Calculated properties

Compound, Symmetry, System, Method, Remark, Result
LiSr2AuO4, P4/mmm, "(001) biaxial strain, ε = -1%", hybrid DFT (HSE06), -, theoretical minimum direct band gap 3.089 eV; hole effective mass (harmonic mean over directions) 1.317 m_0; elastic strain energy 2.795 meV atom⁻¹; mean biaxial stress (tension positive) -2.978 GPa
Zr3Te2, I4/mmm, "(001) biaxial strain, ε = -1.5%", r2SCAN+D3(BJ), -, average volume per atom 24.9 Å3/atom
Ru2Pt4CoCu, C222, -, hybrid DFT (HSE06), -, total magnetic moment per atom 1.01 μ_B/atom
Sr3Ta2O3S4, P63, -, DFT (PBEsol), -, density of states within about 0.4 eV of the Fermi energy 0.281 states/eV per atom
Li12As2BiP, Imm2, -1.2% uniaxial deformation along [010], AK13, -, conduction-band effective mass 0.37 m_0
InAl2N2Sb, Cm, -, hybrid DFT (HSE06), -, density of states within about 0.2 eV of the Fermi energy 0.164 states/eV per atom
Ga5Al3N4As4, R3m, -, DFT (r2SCAN), -, heat of formation -0.35 eV/atom
Nb2Co2SiGe, P-4m2, "+2.4% [001] uniaxial strain, lateral dimensions fixed", MS-PBEl, doubtful, hole effective mass (harmonic mean over directions) 0.596 m_0